| formula | space group | functional | E_form [eV per atom] |
|---|---|---|---|
| TlNaO₂ | R3̄m, rhombohedral | r2SCAN | -1.21 |